reaction 1/4 [Al(CH3)2Cl]2(g) + 1/4 [CuCl]4(g) → Cu(s) + 1/2 AlCl3(g) + CH3(g) by CCSD(T) with measured sublimation enthalpies => enthalpy of reaction at 298 K 1.28 eV